MgInPO5 in P21/c
functional: r²SCAN
hole effective mass (harmonic mean over directions): 4.203 m₀

BaCd2P2 in P-3m1, Sn substituting for P, 1 in 12
functional: PBEsol
substitutional energy: 1.60 eV

W2Mo3S3Se7 in Cm
functional: r2SCANh
calculated direct gap Eg,dir: 2.094 eV

trigonal Ga2CS in P3m1, biaxially strained by +2% in the ordered crystal's own (0001) plane
functional: PBE
length of lattice vector a: 3.607 angstrom
unit-cell edge length c: 6.187 angstrom

orthorhombic ordered WS1.5Te0.5 in Pmc2_1, two-dimensional structure, 1L
functional: r2SCAN+D3(BJ)
cleavage energy Ecl: 0.46 J/m^2

Ge2STe in Cm
functional: PBEsol
minimum nearest-neighbour distance: 2.500 angstrom

InTe in R3m
functional: PET-MAD-S 1.6+D3(BJ) (machine-learned potential)
formation enthalpy: -0.47 eV per atom
experimental value: InTe (I4/mcm): formation enthalpy -17.2 kcal/mol (298 K)

rhombohedral ordered Sn0.25Ge0.75 in R3m, arsenic at the germanium position (next to 1 Ge and 3 Sn), substituted fraction x = 1/21
functional: PBEsol
remark: doubtful: it includes the strain energy of another functional's geometry
substitutional energy: 0.16 eV